{"formula": "Ni2GeO4", "sg": "Fd-3m, cubic", "case": "Ni-site Zr, 1-in-8 replacement", "xc": "r2SCAN", "remark": "doubtful", "substitution energy [eV]": -2.6}
{"formula": "CaAu2GaAl(100) slab", "sg": "P4/nmm, tetragonal", "case": "4.3 Å slab", "xc": "PBEsol", "remark": "doubtful", "average DOS within approximately ±0.2 eV of the Fermi level [states/eV per atom]": 0.440}
{"formula": "FeCoPt4Ni3", "sg": "Cm, monoclinic", "xc": "BEEF-vdW", "magnetic moment [μB/atom]": 0.9}
{"formula": "La2AgBi", "sg": "P4/mmm, tetragonal", "xc": "LDA", "average DOS within approximately ±0.4 eV of the Fermi level [states/eV per atom]": 0.837}
{"formula": "Y2Ir3Ga", "sg": "R-3m, rhombohedral", "case": "Ga-site Zn, 1-in-4 replacement", "xc": "PBEsol", "average DOS within approximately ±0.4 eV of the Fermi level [states/eV per atom]": 0.662}
{"formula": "ordered ZnS0.75Te0.25(11-20) slab", "sg": "R3m, rhombohedral", "case": "9.8 Å slab", "xc": "HSE06", "surface energy σ [J/m²]": 0.3}
{"formula": "La4Zn3Ga(11-20) slab", "sg": "R-3m, rhombohedral", "case": "7.8 Å slab", "xc": "HSE06", "remark": "doubtful: it includes the strain energy of another functional's geometry", "surface energy σ [J/m²]": 0.8}
{"formula": "MgAg2SiS4", "sg": "I-42m, tetragonal", "xc": "LDA", "remark": "doubtful: it includes the strain energy of another functional's geometry", "formation energy per atom [eV/atom]": -0.7}
{"formula": "Mg5Pd", "sg": "P31m, trigonal", "xc": "HSE06", "average DOS within approximately ±0.4 eV of the Fermi level [states/eV per atom]": 0.329}
{"formula": "ZrPd5In4(110) slab", "sg": "P4/mmm, tetragonal", "case": "9.4 Å slab", "xc": "r2SCAN+SOC", "remark": "doubtful: it includes the strain energy of another functional's geometry", "surface energy σ [J/m²]": 0.9}
{"formula": "Y2SiS(101) slab", "sg": "I41/amd, tetragonal", "case": "10.1 Å slab", "xc": "optB88-vdW", "E_vac − E_F [eV]": 4.1}
{"formula": "LaRuSn", "sg": "C2/m, monoclinic", "case": "neutral Ru interstitial, 36-atom host supercell, chemical potentials taken from the elemental phases", "xc": "HSE06", "remark": "doubtful: it includes the strain energy of another functional's geometry", "ΔE_f [eV]": 1.9}
{"formula": "YAgSTe", "sg": "C2/m, monoclinic", "xc": "PBEsol", "theoretical E_gap [eV]": 1.4}
{"formula": "ferroelectric LiNbO3", "sg": "R3c, rhombohedral", "case": "Li-site Ge, 1-in-8 replacement", "xc": "mTASK", "theoretical largest energy gap near the Fermi level [eV]": 2.124, "theoretical energy gap between occupied and unoccupied states [eV]": 0.000, "observed": "undoped LiNbO3 (R3c): band gap = 4.19 eV (ultraviolet reflectivity)"}
{"formula": "InAl5N5As", "sg": "P3m1, trigonal", "case": "N-site S (site 1 of 5), 1-in-15 replacement", "xc": "HISS", "average DOS within approximately ±0.4 eV of the Fermi level [states/eV per atom]": 0.077}
{"formula": "Ca6HfSe8", "sg": "Fm-3m, cubic", "xc": "PET-OMAD-S (machine-learned potential)", "ν_H": 0.240, "longitudinal sound velocity v_l (polycrystalline) [km/s]": 4.152, "v_t (polycrystal) [km/s]": 2.428, "Θ_D (elastic) [K]": 269.5}
{"formula": "BaLa8Ir4", "sg": "C2/m, monoclinic", "xc": "HSE06", "remark": "doubtful: it includes the strain energy of another functional's geometry", "formation energy per atom [eV/atom]": -0.6}
{"formula": "MnFeAl4", "sg": "P4/mmm", "xc": "PBEsol+SOC", "theoretical E_gap [eV]": 0.0}
{"formula": "MnFe2PtNi2(110) slab", "sg": "P4mm, tetragonal", "case": "7.4 Å slab", "xc": "PBEsol", "remark": "not the ground state", "surface energy σ [J/m²]": 2.4}
{"formula": "Sr2Pt2Sn(010) slab", "sg": "C2/c, monoclinic", "case": "8.9 Å slab", "xc": "rev-vdW-DF2", "E_vac − E_F [eV]": 3.3}
{"formula": "Ga3AlAs2Sb2", "sg": "P1", "case": "Ge substituting for Ga (site 2 of 3), 1 in 12", "xc": "HSE06", "remark": "doubtful: it includes the strain energy of another functional's geometry", "substitution energy [eV]": 1.2}
{"formula": "TaNb3As2P2", "sg": "C2", "case": "neutral P vacancy, 32-atom cell, from the pure elements", "xc": "PBEsol", "ΔE_f [eV]": 4.7}
{"formula": "PdPbF6", "sg": "R-3m", "case": "neutral H interstitial, 32-atom cell, from the pure elements", "xc": "r2SCAN", "ΔE_f [eV]": -0.2}
{"formula": "Pb2CdS2Se", "sg": "I4/mmm, tetragonal", "case": "Pb-site Al, 1-in-10 replacement", "xc": "LDA", "average DOS within approximately ±0.4 eV of the Fermi level [states/eV per atom]": 0.168}